According to SCAN, MoSiC2 (space group P6_3mc) (remark: doubtful: it includes the strain energy of another functional's geometry) has an E_form of 0.29 eV per atom.
At the PBE+U level, CdMn3Rh8O16 (space group P-4m2) shows an E_form of -1.37 eV per atom.
At the MACE-MPA-0 (machine-learned potential) level, Sn3Si4Ge7 (space group R3m) (R3m order with 43% unlike pairs) shows an E_form of 0.08 eV per atom.
According to r2SCAN+rVV10, InGaP2 (space group P3m1) has an E_form of -0.39 eV per atom.
According to RPBE, half-Heusler LuPtBi (space group F-43m) has an E_form of -0.94 eV per atom.
According to LDA, Ta2GeC (space group P3m1) has an E_form of 0.22 eV per atom.
According to r²SCAN, PbGe7 (space group Amm2) has an E_form of 0.12 eV per atom.
At the PBE+D3(BJ) level, HfPtS4 (space group P2/m) shows an E_form of -0.99 eV per atom.
At the PBE+D3 level, HgZn2SeTe2 (space group P3m1) shows an E_form of -0.36 eV per atom.
At the rSCAN level, CdMgSSe (space group R3m) (remark: doubtful: it includes the strain energy of another functional's geometry) shows an E_form of -1.16 eV per atom.
According to PBE+D4, Hg2TeO3 (space group Pma2) (remark: doubtful: it includes the strain energy of another functional's geometry) has an E_form of -0.50 eV per atom.
At the r²SCAN level, PtNiGeSi (space group P2_1/m) shows an E_form of -0.48 eV per atom.
According to GGA-PBEsol, BaPbSn2O6 (space group P4/mmm) has an E_form of -1.87 eV per atom.
At the GGA-PBEsol level, Ag2CuIn (space group Pmm2) shows an E_form of 0.00 eV per atom.
At the GGA-PBEsol level, Sc2PCl3 (space group P4/mmm) shows an E_form of -1.67 eV per atom.
According to PBE+U, HoGdAl6 (space group P6_3/mmc) has an E_form of -0.41 eV per atom.